First-principles data

When the Si_Y–F_O pair in cubic O3Y2 in Ia-3 (charge -2, on the Y site with 6 O at 2.25 to 2.33 Å) is calculated with r²SCAN, the Bader charge of Y (one atom 3.7 Å from the defect's centre) is 2.09 e, the Bader charge of Y (one atom 3.9 Å from the defect's centre) is 2.13 e, the Bader charge of O (one atom 4.0 Å from the defect's centre) is -1.42 e, the Bader charge of O (mean over 2 atoms 4.3 Å from the defect's centre) is -1.46 e, the Bader charge of Y (mean over 2 atoms 4.3 Å from the defect's centre) is 2.20 e and the Bader charge of Y (one atom 5.5 Å from the defect's centre) is 2.18 e. We ran r²SCAN on the Y_Al–Mg_Al pair in wurtzite AlN (charge -1, atom: Y with 5 N at 2.12 to 2.90 Å, part of the defect) and found that its Bader charge of Y (ground state) is 1.93 e.